O-doped Σ5 (310)[001] symmetric tilt grain boundary in fcc Cu, interstitial, 2.47 solute atoms/nm² / r²SCAN + Landauer transport (remark: this method missed its lab check on pure metals' clean boundaries) / specific resistance added to the clean boundary's: 0.325 fΩ m² / specific resistance: 0.478 fΩ m² / mean electron reflection probability: 35.4 % / Landauer conductance per area: 0.7397 ×10¹⁵ S/m²
bare W(110), reaction HfCp(NMe2)3 → C11H22HfN3* + H* (by C-H scission; HfCp(NMe2)3 = (cyclopentadienyl)tris(dimethylamido)hafnium) at a full inhibitor layer of butanal (bound by butanal → C4H7O* + ½ H2; 4.0 per nm²), 1.48 nm² cell / r²SCAN+rVV10 / Bader charge of the reacting W atom at the transition state: 0.09 e / Bader charge of the reacting C atom at the transition state: 0.54 e / Bader charge of the reacting H atom at the transition state: -0.29 e
amorphous indium gallium oxide with an atomic In:Ga ratio of 1:2, O atom (bonded to 2 In and 2 Ga; to 1 In and 2 Ga without the defect; 2.99 Å from the defect) at an O vacancy (charge 0; the missing O was bonded to 1 In and 2 Ga; nearest metals Ga at 1.4 Å, Ga at 2.0 Å, In at 2.1 Å, Ga at 3.4 Å and Ga at 3.4 Å) / HSE06 on r²SCAN geometries (remark: such values missed their lab check; a learned potential made the glass) / quadrupole coupling C_Q of ¹⁷O: 3.34 MHz
C at the Σ5 (310)[001] symmetric tilt grain boundary in fcc Ir, 1.07 solute atoms per nm² / PBEsol (remark: the same calculation in r2SCAN missed its lab check) / segregation energy from its most stable site in bulk Ir (negative if bound) (most stable site): -1.85 eV
Bi<sub>2</sub>Pd<sub>2</sub>Ba (P2<sub>1</sub>/m), r2SCAN cell and atomic positions, with c > a > b / r2SCAN (remark: without dispersion, so weakly bound layers or chains may lie too far apart) / product ρλ of resistivity and mean free path (constant mean free path, from the conductivity's mean over directions): 18.7 ×10⁻¹⁶ Ω m²
F-terminated Si(100)-(2×1) (one F per dimer atom), etch step F2(g) → F (on a further Si and a further Si) + F (on the site's own Si), with the surface's Si-Si parted (the first reaction of F2 near the Si-Si dimer bond of (*Si)2(*SiF)SiF; biaxially strained by +2%), 1.23 nm² supercell / r²SCAN+rVV10 / change in the cell's outward dipole (with the products adsorbed, from the surface before the step): -0.02 e Å
Zr5RuSb3 (P63/mcm), r2SCAN structure / LAK + Boltzmann transport with a constant mean free path (remark: the same calculation in r2SCAN missed its lab check; the mean Hall coefficient's sign depends on the scattering that is assumed) / apparent carrier density from the size of the mean Hall coefficient at 295 K: 4.48 ×10²² cm⁻³ / Hall mobility at 295 K per nm of mean free path: 0.681 cm²/(V s)
the reaction CH2CCHCH* → CHCHCCH* + H* on Rh(111) / harmonic transition-state theory on RPBE//rev-vdW-DF2 / log10 of the forward rate constant in s⁻¹ (200 °C): 7.8 / log10 of the forward rate constant in s⁻¹ (300 °C): 8.7 / log10 of the forward rate constant in s⁻¹ (400 °C): 9.3 / log10 of the backward rate constant in s⁻¹ (300 °C, per site at unit coverages): 7.8
wurtzite AlN alloyed with Ca and Ti at 8.33% and 8.33% of the cation sites, respectively, (0001)-oriented film at +1% biaxial strain, single Al<sub>40</sub>Ca<sub>4</sub>Ti<sub>4</sub>N<sub>48</sub> special quasirandom structure / r²SCAN+rVV10 / mean Born effective charge of Al (perpendicular to c): 2.59 e / mean Born effective charge of Al (along c): 2.75 e / mean Born effective charge of Ca (perpendicular to c): 2.15 e / mean Born effective charge of Ca (along c): 2.38 e / mean Born effective charge of Ti (perpendicular to c): 3.45 e / mean Born effective charge of Ti (along c): 3.92 e
hydroxylated α-Al<sub>2</sub>O<sub>3</sub>(0001) surface with 15.3 bridging OH groups per nm², band of the C-C stretch of CH bonded to two C and Hf (mixed with the C-C stretch of CH bonded to two C; bend of CH bonded to two C and Hf; the 3rd highest in wavenumber of 4 such; one mode per cell) at the reacting site after the step O-H* + Hf(MeCp)2Me(OMe) → O-Hf(MeCp)2(OMe)* + CH4, 1.4 nm² supercell / PBEsol (remark: not checked against measurements; the product may have lower forms; rough, from few k-points) / infrared intensity (per cell, summed over both in-plane directions): 6.9 km/mol
polar orthorhombic (Pca21) Hf0.75Zr0.25O2 with uncompensated vacancies on 3.12% of the O sites, stress-free, one quasi-random Hf24Zr8O62 cell / r²SCAN+rVV10 (remark: not checked against measurements) / mean static permittivity (at fixed strain): 22.1 / mean optical permittivity: 5.20 / static permittivity along the long axis a (at fixed strain): 19.5 / static permittivity along b (at fixed strain): 23.8 / static permittivity along the polar axis c (at fixed strain): 23.0
alpha-quartz SiO2 (P3221), Bi on Si's site, in its lowest form at each charge / HSE06 (remark: not checked against measurements) / relaxation volume (charge +1, Fermi level at the valence band top): 3.8 Å³ / relaxation volume (charge +1, Fermi level at the conduction band bottom): 20.7 Å³ / slope of the formation energy with tensile biaxial strain in the (001) plane (charge +1, Fermi level at the valence band top): -8 meV/% / slope of the formation energy with tensile strain under uniaxial stress along [100] (charge +1, Fermi level at the valence band top, minimum over orientations): -16 meV/% / slope of the formation energy with tensile strain under uniaxial stress along [100] (charge +1, Fermi level at the valence band top, maximum over orientations): 19 meV/%